antipolar orthorhombic Pbca Hf$_{0.5}$Zr$_{0.5}$O$_{2}$ with a beryllium cation fraction of 3.12% and a compensating oxygen-vacancy concentration of 1.56% of O sites, +2% biaxial strain relative to the polar phase's (001) plane, lowest-energy orientation for this phase, one Zr$_{16}$Hf$_{15}$BeO$_{63}$ SQS cell by r²SCAN+rVV10 => mean net Bader charge of Be 1.75 e, mean net Bader charge of Hf 2.73 e, mean net Bader charge of Zr 2.69 e, mean net Bader charge of O -1.36 e